Calculations on a free pair of neutral helium and nickel atoms (lowest electronic state found, classical scattering, repulsive part of the potential, vs. center-of-mass energy) with scalar-relativistic ωB97M-V (remark: not checked against measurements) yield a cross section for momentum transfer at an energy of 100 eV of 1.11 Å², a cross section for momentum transfer at an energy of 300 eV of 0.546 Å², a cross section for momentum transfer at an energy of 1000 eV of 0.222 Å² and a cross section for momentum transfer at an energy of 3000 eV of 0.0792 Å².
With r²SCAN+rVV10, we obtain for the reaction GeH3SiH3(g) → GeH2SiH3* + H* (dissociative adsorption) at two neighbouring rebonded atoms at a step's foot (bare Si and bare Si) on stepped silicon (001)-(2×1) surface, rebonded SB edge structure, all other surface sites capped by H (surface supercell of 4.73 nm²) a TS distance between the Ge and Si atoms that become bonded of 3.43 angstrom, a TS distance between the H and Si atoms that become bonded of 1.69 angstrom, a transition-state interatomic distance of the Ge–H bond broken in the reaction of 1.72 angstrom and a ν_i(TS), lower bound of 34 1/cm.